Simulation summary

| Formula | Symmetry | Case | Theory | Remark | Result |
|---|---|---|---|---|---|
| rhombohedral lanthanum aluminium oxide | R3̄c | Ti on the Al site, lowest-energy configuration for each charge state | DFT-r2SCAN | rough, as the host's stress is far from linear; not checked against measurements | rate of change with pressure of ET − EV for the (+1/0) level 18 meV/GPa; pressure coefficient of EC − ε(+1/0) -24 meV/GPa |
| alpha-quartz silicon(IV) oxide | P3₂21 | pair made of Mg on the Si site and Hf on the Si site, lowest-energy configuration for each charge state | DD-r2SCAN | the pair may not be bound; depends on the cell's size; not checked against measurements | rate of change with pressure of ET − EV for the (-1/-2) level 34 meV/GPa; pressure coefficient of EC − ε(-1/-2) 95 meV/GPa |